Formula	Symmetry	System	Functional	E_f [eV]
Ti4SiN2	P63/mmc	neutral N vacancy, N-rich	r2SCAN meta-GGA	4.6
cubic CdSc3N	Pm-3m, no. 221	neutral N-site vacancy, N-rich	r2SCAN meta-GGA	5.0
SrHf4N6	Cmcm	neutral N vacancy, N-rich	r2SCAN meta-GGA	2.0
ternary skutterudite Ge3Ir2S3	R-3, no. 148	neutral S-site vacancy, S-rich	r2SCAN meta-GGA	3.7
orthorhombic Zn4Pd4La3	Immm, no. 71	neutral Zn-site vacancy, Zn-rich	r2SCAN meta-GGA	1.2
α-germanium(II) telluride	R3m, no. 160	neutral Te-site vacancy, Te-rich	r2SCAN+rVV10	2.2
tetragonal IrK3O4	I4/mmm, no. 139	neutral O-site vacancy, O-rich	r2SCAN meta-GGA	1.6
orthorhombic AlZn2O2N	Cmc21, no. 36	neutral Zn-site vacancy, Zn-rich	r2SCAN meta-GGA	5.4
cubic perovskite HgCsF3	-	neutral F-site vacancy, F-rich	r2SCAN+rVV10	3.5
triclinic BGGSe	P1, no. 1	neutral Ga-site vacancy, Ga-rich	r2SCAN+rVV10	3.5
Y6TaO12	R-3	neutral O vacancy, O-rich	r2SCAN meta-GGA	0.0
tetragonal Al4Fe3Mn	I4/mmm, no. 139	neutral Mn-site vacancy, Mn-rich	r2SCAN meta-GGA	0.2
Sr2PdZn	Amm2	neutral Sr vacancy, Sr-rich	r2SCAN+rVV10	1.7
O'3-sodium nickel dioxide	C2/m, no. 12	neutral Na-site vacancy, Na-rich	r2SCAN+U	3.2
V4SiC3	P63/mmc	neutral C vacancy, C-rich	r2SCAN meta-GGA	-0.3
KSbTeO6	Imma	neutral O vacancy, O-rich	HSE06 hybrid DFT	2.5
triclinic SbTe2F6	P-1, no. 2	neutral Te-site vacancy, Te-rich	r2SCAN+rVV10	1.0
rhombohedral Zr2MgN	R-3m, no. 166	neutral N-site vacancy, N-rich	r2SCAN meta-GGA	4.0
trigonal Ga3InSe4	P3m1, no. 156	neutral Se-site vacancy, Se-rich	r2SCAN+rVV10	1.8
triclinic MoVFeO7	P-1, no. 2	neutral Mo-site vacancy, Mo-rich	r2SCAN+U	9.6
trigonal Hf3Sc2N4	P-3m1, no. 164	neutral N-site vacancy, N-rich	r2SCAN meta-GGA	4.4
stannite-type GaZn2CuSe4	-	neutral Se-site vacancy, Se-rich	r2SCAN meta-GGA	3.3
LaPd4Sb2	P42/mnm	neutral Sb vacancy, Sb-rich	r2SCAN meta-GGA	2.1
rhombohedral Hf4TlS8	R-3m, no. 166	neutral S-site vacancy, S-rich	r2SCAN+rVV10	4.3